Calculations on an O atom (bonded to C; one of 2 alike) of intact adsorbed CoCp(CO)2 on bare TiN(100) (coverage 0.86 per nm²) with r2SCAN+rVV10 (remark: partly dissociated, with a bond stretched by over 18%) yield an O-C bond distance of 1.17 Å and a height along the surface normal, measured from the adsorbate-free slab's topmost heavy atom of 2.9 Å.